Computed values

r2SCAN+rVV10 gives VSrRbS$_4$ (P2$_1$/m, no. 11) a K$_0$ of 21 GPa.

r2SCAN predicts that Ca2Au4ZnGe3 (P-4m2) has a L* value of 79, an a* (CIELAB colour) of -5, a b* value of 7 and a CIELAB chroma C* of 8.

r2SCAN gives PbHf(AsO4)2 (C2/m) an enthalpy of formation of -2.0 eV atom⁻¹.

r2SCAN gives Rh$_8$La$_3$Sr (R3m, no. 160) a zz component of the Sr electric-field-gradient tensor in its principal axis system of -0.22 ×10²¹ V/m², a η of the EFG at Sr of 0.00, an absolute value of the nuclear quadrupole coupling constant of strontium of 1.62 MHz and a maximum strontium nuclear quadrupole resonance (NQR) frequency of 0.270 MHz.

r2SCAN predicts that Rh$_2$Sm$_3$ (R$\bar{3}$, no. 148) has an imaginary part of the dielectric constant due to interband transitions at 3 eV of 17 and an imaginary part of the dielectric constant due to interband transitions at 5 eV of 5.5.

r2SCAN+rVV10 predicts that C$_5$H$_6$NO$_7$V$_3$ (P2$_1$, no. 4) has a maximum spin moment within an atomic sphere of 0.62 μB and an energy difference E$_{non}$-AM − E$_{AM}$ between the most stable non-altermagnetic and altermagnetic orders of -0.7 meV per magnetic atom.

r2SCAN+U shifted to the HSE06 gap gives C1 Cr1 Na3 O7 Si1 (P21/m, #11) a direct absorption onset at α = 1 μm⁻¹ of 4.98 eV, a calculated absorption onset energy minus bandgap of 0.02 eV, a direct absorption onset at α = 10 μm⁻¹ of 6.21 eV, a direct contribution to the absorption coefficient at 589 nm of 0.00 per μm and an ideal solar cell efficiency η (thickness L = 0.5 μm, direct absorption) of 0.0 %.

HSE06 gives V$_2$InBiO$_8$ (P$\bar{3}$m1, no. 164) a calculated band gap E$_g$ of 4.1 eV.